Li3AcBi2 (P-3m1) by DFT-PBEsol → volume per atom 25.1 Å3/atom
elpasolite Rb2NaTiF6, Cl incorporated on the F sublattice (ClF), 1 in 24 by r2SCAN+D3(BJ) (remark: doubtful: the cells may differ in a second way, such as a distortion that only some of them made, so their differences needn't come from the stated change) → D(E) averaged from about 0.4 eV below to about 0.4 eV above EF 0.187 states/eV per atom
TiAuAl, (11-20)-oriented film, about 11 Å thick, with In for the outermost Al by HISS → work function φ 4.59 eV
Sc3Ni3LiZn2Al3 (Imm2) by DFT-r2SCAN → theoretical density 5.037 g/cc, mean distance to the closest neighbouring atom 2.640 Å, unit-cell parameter a 4.333 Å, lattice parameter b 13.04 Å, lattice parameter c 6.182 Å, avg. distance from Zn to its 8 NNs 2.672 Å
YZr2Ga9 (P4/mmm), neutral Ga vacancy (site 3 of 4), 24-atom cell by BEEF-vdW → D(E) averaged from about 0.4 eV below to about 0.4 eV above EF 0.367 states/eV per atom
Ba3Nb4O12 (Im-3m), neutral Nb vacancy, 38-atom cell by DFT-PBEsol → D(E) averaged from about 0.4 eV below to about 0.4 eV above EF 0.224 states/eV per atom
Pd3Te4 (10-11) (R-3m), 3.5 Å film by v2-sregTM → D(E) averaged from about 0.2 eV below to about 0.2 eV above EF 0.344 states/eV per atom
Fe6PtNi2 (C2/m), (100) surface, 10.5 Å film by DFT-HSE06 (remark: doubtful: it includes the strain energy of another functional's geometry) → surface energy per unit area 2.07 J m-2
ZnBi2MnO6 (R3), neutral H interstitial, 30-atom cell by DFT (LDA) → total spin magnetic moment of the cell 10 μ_B, maximum site-projected spin moment 3.694 μ_B
ordered ScHf1.5Zr0.5Al3 (Imm2) by DFT-r2SCAN → volume per atom 18.9 Å3/atom
V4WRu, (110)-oriented film, about 8 Å thick, with Fe for the outermost Ru by HSE12 → D(E) averaged from about 0.2 eV below to about 0.2 eV above EF 0.502 states/eV per atom
FeCo2Ni (P4/mmm), Ga incorporated on the Fe sublattice (GaFe), 1 in 8 by DFT-PBEsol → substitutional energy -0.56 eV
ordered CdS0.5Se0.5 (Pm) by DFT-r2SCAN → unit-cell parameter a 7.351 Å, lattice parameter b 4.246 Å, lattice parameter c 10.41 Å
Ti2In (11-20) (P6_3/mmc), 9.4 Å film by DFT (LDA) → D(E) averaged from about 0.2 eV below to about 0.2 eV above EF 1.587 states/eV per atom
Mg6VCrO8 (P4/mmm), neutral O vacancy (next to 2 Cr and 4 Mg), 32-atom cell by HSE12s → total spin magnetic moment of the cell 2 μ_B, maximum site-projected spin moment 3.364 μ_B
Ta4Se3S5 (Cm) by DFT (LDA) (remark: doubtful: it includes the strain energy of another functional's geometry) → enthalpy of formation -1.05 eV per atom
Ge3SSeTe (010) (Cm), 4.0 Å film by DFT-PBEsol → EA 3.97 eV
Ti5In3 (P6_3/mcm), Pb incorporated on the In sublattice (PbIn), 1 in 12 by MACE-MPA-0 (machine-learned potential) → substitutional energy 0.06 eV
LiCoC4O4 (P-43m), B incorporated on the C sublattice (BC), 25% B by DFT-r2SCAN → unit-cell parameter a 5.547 Å, ⟨dNN⟩ at the dopant site 1.231 Å, per-atom volume change ΔV/V0 -1.384 %
In2B4SbAs5 (Cm) by DFT-PBEsol → avg. distance from In to its 4 NNs 3.106 Å
Rh2Pt (P-3m1), (0001) surface, 13.2 Å film by HSE03+SOC → work function φ 5.14 eV
NaIrS2 (P-3m1), neutral Na vacancy defect (VNa), 36-atom cell, from the pure elements by PET-OMat-S (machine-learned potential) → E_form 1.39 eV
Sr5Au2Ag (Fmmm), Cu incorporated on the Au sublattice (CuAu) (site 2 of 2), 1 in 8 by DFT-PBEsol → unit-cell parameter a 11.68 Å, lattice parameter b 11.63 Å, lattice parameter c 15.44 Å, average distance from the dopant site to its 9 nearest neighbors 3.202 Å, per-atom volume change ΔV/V0 -0.284 %
Pt4NiAl2Co3 (Amm2) by r2SCAN+rVV10 → D(E) averaged from about 0.4 eV below to about 0.4 eV above EF 0.469 states/eV per atom, spin polarization around the Fermi energy -45.53 %, maximum site-projected spin moment 2.077 μ_B
ZrAgZnSn (Pmmm), Cd incorporated on the Sn sublattice (CdSn), 1 in 8 by r2SCAN+rVV10 → D(E) averaged from about 0.4 eV below to about 0.4 eV above EF 0.373 states/eV per atom
ScNiAl (P31m), neutral Sc vacancy defect (VSc), 27-atom cell by DFT-PBEsol → D(E) averaged from about 0.4 eV below to about 0.4 eV above EF 0.695 states/eV per atom
IrSi (P21/c), (010) surface, 6.8 Å film by r2SCAN+SOC (remark: doubtful: it includes the strain energy of another functional's geometry) → surface energy per unit area 2.08 J m-2
alpha-Zn3P2 by SG4 → computed widest gap in the density of states around EF 0.324 eV, computed energy gap between occupied and unoccupied states 0.324 eV; vs experimental value: band gap = 1.5 eV
Sn5Ge4Si3 (Cm), neutral antisite Si on the Sn sublattice (SiSn) (next to 1 Ge, 1 Si and 2 Sn), 36-atom cell by OFR2 → D(E) averaged from about 0.4 eV below to about 0.4 eV above EF 0.118 states/eV per atom
YTl2InBr6 (R3), Pb incorporated on the In sublattice (PbIn), 1 in 4 by r2SCAN+rVV10 → total spin magnetic moment of the cell 1 μ_B, maximum site-projected spin moment 0.341 μ_B
WRuCu2Al6 (C2), Ni incorporated on the Cu sublattice (NiCu) (14-fold site), 1 in 6 by HSEsol → D(E) averaged from about 0.4 eV below to about 0.4 eV above EF 0.336 states/eV per atom
ZnSb2 (P21/c) by r2SCAN+SOC (remark: doubtful: it includes the strain energy of another functional's geometry) → enthalpy of formation -0.09 eV per atom